Simulation summary

diffusion Monte Carlo on cohesion (with LDA's fixed nodes) run on Sr3(AsO4)2 (R-3m) finished: cohesive energy E_coh from diffusion quantum Monte Carlo = 5.13 eV atom⁻¹
DFT (r2SCAN) run on hexagonal AuScGe (P63mc) finished: direction-averaged CLTE at 300 K (full QHA with r2SCAN) = 13.5 10⁻⁶/K, fraction of the positive contribution to thermal expansion canceled by modes with negative Grüneisen parameters at 300 K (r2SCAN) = 0.00 %